| Formula | Case | Theory | Remark | Segregation energy from the film's middle (negative if favorable) [eV per Ca] |
|---|---|---|---|---|
| isolated slab with 6 metal-atom layers built from bulk ferroelectric Pca21 Hf0.5Zr0.5O2 in the (100) orientation | polar axis c, Hf and Zr in alternate planes, 1×2 cell, bare, doped with 1 Ca for Hf and 1 O vacancy per 51 Å² cell, dopants in the second cation layer at the face with the lower vacuum level before doping | one-shot HSE06 on r2SCAN+rVV10 orbitals and geometries | the same calculation in r2SCAN+rVV10 missed its lab check; includes a move of the O vacancy to the surface; the doped film is only metastable with the dopants in the middle; includes a rearrangement of a face with the dopants in the middle | -0.559 |
| free-standing ZrO2 slab (parent phase: tetragonal P42/nmc, orientation: (101), cation layers: 6) | indexed on a 3.6 × 3.6 × 5.2 Å cell, bare, doped with 1 Ca for Zr and 1 O vacancy per 45 Å² cell, dopants in the second cation layer | r2SCAN+rVV10 | this method missed its lab check; the doped film is only metastable with the dopants in the middle; includes a rearrangement of a face with the dopants in the middle | -0.836 |